formula; symmetry; theory; result; measured
YNiRuIr; Cm; r2SCAN meta-GGA; formation energy from the elements -0.45 eV/atom; -
Li6Nb4Mn5H30; I4; r2SCAN meta-GGA; formation energy from the elements -0.21 eV/atom; -
AlF6Li3; C2/m; r2SCAN meta-GGA; formation energy from the elements -3.43 eV/atom; AlF6Li3 (rhomb): formation enthalpy -3376.5 kJ/mol (298 K)
LuO6Sc3; P1; r2SCAN meta-GGA; total magnetic moment per atom 0.00 μB/atom; -
Ba3La2Sb4; Pnma; r2SCAN meta-GGA; computed electronic band gap 0.59 eV; -
MnSn4Ti; P6222; r2SCAN meta-GGA; computed electronic band gap 0.00 eV; -
BiGaO3; Cm; HSE06 hybrid DFT; computed minimum vertical gap between the valence and conduction bands 3.99 eV; -
C3N4Ti8(20-1) surface; C2/m; r2SCAN meta-GGA; surface energy per unit area 1.70 J m⁻²; -
As3MoNi3; P63mc; r²SCAN+rVV10; average volume per atom 14.4 Å³ per atom; -
Ni2O6RuSn; R3; r²SCAN+U+rVV10; average volume per atom 10.6 Å³ per atom; -
AlAu4Sc2Zn(10-10) surface; P-3m1; r2SCAN meta-GGA; vacuum work function 4.13 eV; -
AuHfInO5; P21; r2SCAN meta-GGA; "ρ_calc 9.40 g/cm^3; energy relative to the most stable decomposition products 28 meV per atom; cohesive energy (E_coh) 5.33 eV/atom"; -